Calculated properties

Compound & Symmetry & System & Method & Remark & Result & measured \\
\hline
Ta2NbC3 & Immm & (001) surface, 4.7 Å film & PBEsol & - & average distance from each atom to its closest neighbor 2.166 Å; film thickness measured between the outermost atomic centers 3.178 Å; closest atom–atom distance 2.105 Å & - \\
Pd$_{2}$CaGe$_{2}$ & I4/mmm, no. 139 & (100) surface plane, film thickness 4.4 Å & MACE-MPA-0 (machine-learned potential) & - & surface formation energy 0.85 J m⁻² & - \\
NbS$_{2}$ & - & neutral Nb-on-S antisite defect in a sheet, periodic cell with 36 atoms & r2SCAN & - & z$_{max}$ − z$_{min}$ of the atomic positions 3.682 Å; average outward relaxation of the first-neighbor shell around the defect 0.066 Å; maximum atomic displacement in the host lattice 0.180 Å & - \\
3C-SiC & F-43m & (110) surface, 9.2 Å film, hydrogen-capped & WC & - & calculated energy gap 1.93 eV & bulk SiC (3C, F-43m): band gap 2.2 eV (bulk) \\
AlB$_{2}$ & P6/mmm, no. 191 & (11-20) surface plane, film thickness 9.0 Å & rSCAN & - & work function φ 4.90 eV & - \\
GaIn$_{2}$PAs$_{2}$ & P3m1, no. 156 & - & SevenNet-0 (machine-learned potential) & - & minimum optical phonon frequency ω$_{min}$ at the Γ point (imaginary modes negative) 41.24 cm-1 & - \\
Sn$_{4}$S$_{4}$Se$_{3}$Te & P3m1, no. 156 & neutral Sn-on-S antisite defect (site 3 of 4), 36-atom host supercell, chemical potentials taken from the elemental phases & PET-OMAD-S (machine-learned potential) & doubtful: it includes the strain energy of another functional's geometry & formation enthalpy 1.28 eV & - \\
AuNi$_{7}$ & Fm-3m, no. 225 & Co substituting for Au, on 1 of 4 sublattice sites & r2SCAN & doubtful & spin polarization near the Fermi level -76.26 %; net spin magnetisation per cell 22.87 μB & - \\